MACE-MPA-0 (machine-learned potential) predicts that Nb3Al3C4 (P3m1, no. 156) (remark: without LO-TO splitting) has a highest zone-center phonon frequency of 620 cm-1. DFT (PBE) predicts that Ge3Si3N8 (Pm) (-1.5% biaxial strain in the (100) plane) has a mean electron effective mass of 0.39 m_e. rVV10 gives Pb3Sn3SeS2Te3 (Cm, no. 8) a volume of 31.1 Å³/atom. PW91 gives Cu2CaSrO4 (P4/mmm, no. 123) (+1% (001) biaxial strain, out-of-plane dimension fixed) a density of states within about 0.2 eV of the Fermi level of 0.184 states/eV per atom. DFT (r2SCAN) gives V4MnK2O13 (I4mm, no. 107) a largest spin moment on one atom of 2.500 μB. SevenNet-l3i5 (machine-learned potential) predicts that HfZrO4 (hafnium zirconate) (Pmmn, no. 59) (uniaxial strain ε = +1.6% along [100]) has a volume of 11.6 Å³/atom. DFT (LDA) gives Al2NP (Pmn2_1, no. 31) a volume of 14.2 Å³/atom. DFT (PBEsol) predicts that Sn2CuAg5 (Pmm2, no. 25) (uniaxial strain ε = -1.5% along [100]) has a density of states within about 0.2 eV of the Fermi level of 0.282 states/eV per atom and a uniaxial stress, positive in tension of -1.514 GPa. DFT (PBEsol) gives La2YAlO6 (P3m1) (remark: without LO-TO splitting) a highest zone-center phonon frequency of 675 cm-1. DFT (LDA) gives Al2ScLaO6 (R32, no. 155) a calculated band gap of 3.75 eV. DFT (LDA) gives NiCoSi2 (P2_1, no. 4) (uniaxial strain ε = +3% along [001]) a density of states within about 0.2 eV of the Fermi level of 0.407 states/eV per atom. PBE+U predicts that HgGd2Si3 (P6/mmm, no. 191) has a volume of 21.1 Å³/atom.